Within r²SCAN, a nearest-neighbor Sc_Si–O_i pair in 4H-carborundum (4H polytype, charge -1, on the Si site with 4 C at 1.88 to 1.89 Å and the C site with 4 Si at 1.89 Å) (remark: such values missed their lab check) is found to have an initial-state C 1s core-level binding energy shift relative to the pristine crystal for an atom 1.5 Å from the defect center of -0.33 eV, a C 1s binding-energy shift from the defect-free crystal in the initial-state approximation (average of 2 atoms 2.3 Å from the defect center) of -1.46 eV, an initial-state Si 2p core-level binding energy shift relative to the pristine crystal for an atom 2.5 Å from the defect center of -0.12 eV, a Si 2p binding-energy shift from the defect-free crystal in the initial-state approximation (average of 2 atoms 2.8 Å from the defect center) of -0.80 eV, a Si 2p binding-energy shift from the defect-free crystal in the initial-state approximation (average of 2 atoms 2.9 Å from the defect center) of -0.47 eV and an initial-state C 1s core-level binding energy shift relative to the pristine crystal for an atom 2.9 Å from the defect center of -1.57 eV.
Within RPBE//rev-vdW-DF2, CH3CH2I* → CH3CHI* + H* on Ir(111) precovered with 2.9 PF3/nm² (1.03 nm² cell) (remark: not checked against measurements; an adsorbed state may be short-lived) is found to have a ΔE of reaction with adsorbates at infinite separation of 0.83 eV.